Task: estimate the r²SCAN result for tetragonal Y4IrAu3 (space group P4/mmm).
Answer: shear modulus G 33.7 GPa, Young's modulus 91.2 GPa, Poisson's ratio ν 0.35, volumetric mass density 10.6 g/cc, bulk modulus B 103 GPa and universal elastic anisotropy index 0.09

Task: estimate the r²SCAN result for rhombohedral Mg2Zn7 (space group R-3m).
Answer: first-neighbor distance r(Zn–Zn) 2.54 angstrom and distance between the nearest magnesium and zinc atoms 2.94 angstrom

Task: estimate the r²SCAN+U result for SrFeF4 (space group C2/c).
Answer: Nv at 300 K 2.2e+21 cm⁻³, energy separation to the next valence band of the same spin 0.00 eV and energy separation between the spin-up and spin-down valence-band maxima 1.88 eV

Q: What does HSE give for RaCoCm2S5 (space group I4/mcm)?
A: The computed energy band gap is 1.93 eV.

Q: What does r²SCAN give for orthorhombic Rb2Cr3As3 (space group Amm2)?
A: The number of electrons in occupied 4p states per As atom is 4.0 and the arsenic 4p band centre (filled states only, Fermi level at zero) is -2.58 eV.

Q: What does r²SCAN+rVV10 give for trigonal Gd2GeCl2 (space group P-3m1)?
A: The magnetic moment per atom is 0.00 Bohr magnetons per atom.

Task: estimate the r²SCAN result for monoclinic YbBeH4 (space group C2/c).
Answer: number of electrons in occupied 5d states per Yb atom 1.5, ytterbium 5d band centre (filled states only, Fermi level at zero) -5.67 eV, number of electrons in occupied 4f states per Yb atom 13.8, ytterbium 4f band centre (filled states only, Fermi level at zero) -0.27 eV, number of electrons in occupied 1s states per H atom 1.0 and hydrogen 1s band centre (filled states only, Fermi level at zero) -5.74 eV

Task: estimate the r²SCAN result for orthorhombic LuRuB4 (space group Pbam).
Answer: N(EF) 0.14 per eV per atom

Q: What does r²SCAN give for VMoRh6 (space group P-6m2)?
A: The N(EF) is 0.62 per eV per atom.

Task: estimate the r²SCAN+rVV10 result for monoclinic Ag2SnTe3 (space group Cc).
Answer: EFG Vzz (Sn) -8.96 ×10²¹ V/m² and (Vxx − Vyy)/Vzz at the Sn site 0.83

Q: What does r²SCAN+rVV10 give for monoclinic AgInAl4Se8 (space group C2)?
A: The energy above the hull (EAH) is 1 meV per atom, the crystal binding energy relative to isolated atoms is 3.89 eV atom⁻¹ and the volumetric mass density is 4.52 g/cc.

Task: estimate the r²SCAN result for trigonal SrAu2Ga2Sn (space group P-3m1).
Answer: interband imaginary permittivity ε″ at 3 eV 8.5 and interband imaginary permittivity ε″ at 5 eV 4.2

Q: What does r²SCAN+SOC give for tetragonal V2Ni9As (space group P4/mmm)?
A: The mL(V) with spins along the c direction is -0.007 μ_B and the vanadium orbital moment m_orb for S ∥ a is -0.003 μ_B.

Task: estimate the r²SCAN+rVV10 result for monoclinic C11H8Br2 (space group P2_1).
Answer: energy above the hull (EAH) 268 meV per atom, crystal binding energy relative to isolated atoms 4.94 eV atom⁻¹ and volumetric mass density 2.00 g/cc

Task: estimate the r²SCAN result for orthorhombic YRhPtAu (space group Pmmm).
Answer: bulk elastic modulus 162 GPa

Task: estimate the r²SCAN result for rhombohedral Y2PtAl3 (space group R-3m).
Answer: N(EF) 0.53 per eV per atom

Q: What does r²SCAN give for monoclinic Na2HgCdF6 (space group P2_1/c)?
A: The distance between the nearest cadmium and fluorine atoms is 2.21 angstrom, the distance between the nearest mercury and fluorine atoms is 2.22 angstrom and the distance between the nearest sodium and fluorine atoms is 2.24 angstrom.

Q: What does r²SCAN give for monoclinic Ca2PdAg6 (space group C2/m)?
A: The interband imaginary permittivity ε″ at 0.5 eV is 63, the interband imaginary permittivity ε″ at 0.75 eV is 57, the interband imaginary permittivity ε″ at 1 eV is 31, the interband imaginary permittivity ε″ at 1.25 eV is 20, the interband imaginary permittivity ε″ at 1.5 eV is 15 and the interband imaginary permittivity ε″ at 2 eV is 6.5.

Task: estimate the r²SCAN+rVV10 result for monoclinic Cs2LaYSe4 (space group P2/m).
Answer: Bader partial charge averaged over Cs sites 0.77 e, Bader partial charge averaged over La sites 1.85 e, Bader partial charge averaged over Y sites 1.99 e and Bader partial charge averaged over Se sites -1.35 e

Task: estimate the r²SCAN result for rhombohedral SrTa2O3(PO4)2 (space group R-3m).
Answer: number of electrons in occupied 5d states per Ta atom 2.3, band center ε_5d − E_VBM of occupied Ta states -4.30 eV, number of electrons in occupied 3p states per P atom 1.0, band center ε_3p − E_VBM of occupied P states -5.13 eV, number of electrons in occupied 2p states per O atom 5.0 and band center ε_2p − E_VBM of occupied O states -2.79 eV

Q: What does r²SCAN give for RhPt2Zn (space group Cmmm)?
A: The Re εr at 633 nm wavelength is -16 and the imaginary dielectric function ε2(633 nm) is 20.

Q: What does r²SCAN+U give for monoclinic CuNiO2 (space group C2/m)?
A: The mean atomic volume is 9.6 Å3/atom.

Task: estimate the r²SCAN+U result for Li2CaUF8 (space group I-4).
Answer: distance between the nearest lithium and fluorine atoms 1.89 angstrom, distance between the nearest uranium and fluorine atoms 2.26 angstrom and distance between the nearest calcium and fluorine atoms 2.33 angstrom

Task: estimate the r²SCAN result for tetragonal ScRhIrSi2 (space group I-4m2) (remark: metallic, and in good metals electrons carry most of the heat).
Answer: Wiedemann–Franz electronic thermal conductivity at 300 K 37 W m-1 K-1, B/G 1.98, longitudinal elastic wave velocity (vl) 6.09 km s⁻¹, transverse sound velocity 3.35 km s⁻¹, Debye velocity 3.73 km s⁻¹, θD 446 K and minimum lattice contribution to the thermal conductivity 1.1 W m-1 K-1